Computed values

Task: estimate the DFT (r2SCAN) result for a gallium vacancy near the interface of HfO$_{2}$ with the (110) surface of GaAs (distance 3.3 Å into GaAs from interface 2, (110) lower face of GaAs meeting HfO$_{2}$, site coordinated by 4 As) (remark: one site in one model; a metastable level in HSE06; the defect moves or rebonds away from this site; includes a wider rearrangement of the stack; not converged with the cell's size; the same calculation in HSE06 missed its lab check).
Answer: trap energy E$_{T}$ − E$_{V}$ for the +3/+2 transition, with respect to the GaAs valence band 0.14 eV